First-principles data

Calculations on ZnSiN2 (space group P3m1) with PBE yield a volume of 10.7 Å³/atom.